Calculated properties

Zr3Pd4Zn4 (Immm) by r²SCAN => volume-normalized absorption cross section of a small nanosphere in water (400–700 nm) 18 μm²/μm³, volume-normalized absorption cross section of a small nanosphere in water (700–1350 nm) 4.7 μm²/μm³